Simulation summary

amorphous mixed oxide of indium, gallium and zinc in the atomic proportions 1:3:2, Zn atom (bonded to 4 O at 1.89 to 2.14 Å), defect-free, quenched sample 4 by r²SCAN with semicore states (remark: such values missed their lab check; a learned potential made the glass) -> ⁶⁷Zn quadrupolar coupling constant C_Q -32.8 MHz
reaction MnO$_{2}$Cl(g) + e⁻ → MnO$_{2}$⁺(g) + Cl(g) + 2e⁻ by PBE0-D3(BJ)//ωB97X-D3(BJ) (remark: not checked against measurements; the double hybrid and the other functionals disagree; a ground state's spin is unsure) -> thermochemical threshold E$_{th}$(0 K) 13.47 eV
hexagonal YHg$_{3}$ (P6$_{3}$/mmc), r2SCAN structure by HSE06 + Boltzmann transport with a constant mean free path (remark: the same calculation in r2SCAN missed its lab check; the mean Hall coefficient's sign depends on the scattering that is assumed) -> weak-field ordinary Hall coefficient at 295 K with the magnetic field along the a axis -1.10 ×10⁻¹⁰ m³/C, normal Hall coefficient at 295 K in a weak magnetic field parallel to c (negative for n-type conduction) 3.45 ×10⁻¹⁰ m³/C, 295 K ordinary Hall coeff. (low field, avg. over directions, − for electrons, + for holes) 0.415 ×10⁻¹⁰ m³/C
acid hydrolysis of the Si–Cl bond in SiCl(OH)$_{2}$-Cl by aqueous H$_{3}$O⁺, 3 further explicit waters, etchant at 1 mol/L, associative path by r²SCAN-D4/SMD//B3LYP-D4 (remark: this method missed its lab check; probably too high, as the hydronium must stay beside the bond) -> activation free energy at 25 °C (largest rise from the reactants or any earlier minimum) 68.1 kJ/mol, log10(k$_{Eyring}$/s⁻¹) per bond at 25 °C with 1 mol/L etchant 0.9
diamond cubic Si (Fd$\bar{3}$m), Ge–H complex ($\mathrm{Ge_{Si}}$–$\mathrm{H_{i}}$), charge 0, spin 1/2, about C3v symmetry, nucleus: Si with 4 Si at 2.34 to 2.36 Å, 5.66 Å from the atom with the most spin, mean of 3 alike by HSE06 hybrid DFT (remark: this charge is never the stable one; probably depends on the cell's size; the isotropic part lacks core polarization) -> ²⁹Si a$_{iso}$ -30.4 MHz, anisotropic ²⁹Si hyperfine constant b (A∥ = a + 2b) -0.99 MHz
gas-phase dissociative electron attachment e⁻ + 1-C6H12 → CH2CHCH2CH2⁻ + C2H5, parent molecule: 1-hexene by PBE0-D3(BJ)//ωB97X-D3(BJ) (remark: not checked against measurements) -> thermochemical threshold E$_{th}$(0 K) 3.58 eV
w-InN, As atom occupying an In lattice site, charge +2 by GGA-PBEsol (remark: the host's gap nearly or wholly closes in this functional) -> spring constant for stretching between arsenic and the closest nitrogen atom 9.9 eV/Å², As–N stretching force constant for the 2nd to 4th nearest N atoms 9.2 eV/Å²
a-SiO$_{2}$ with an OH site density of 4.1 sites/nm², reaction [C4H10O2Si]H* + MoCl5 → [C4H10O2Si]MoCl4* + HCl at a full inhibitor layer of butyltrihydroxysilane (bound by Si(nBu)(OH)3 + H* → SiC4H11O2* + H2O; 2.8 per nm²), 1.45 nm² cell by r²SCAN+rVV10 (remark: not checked against measurements; one patch of a glass that a learned potential made; the slab has a lower form) -> reaction energy with the products still adsorbed, referenced to the separated reactants -0.56 eV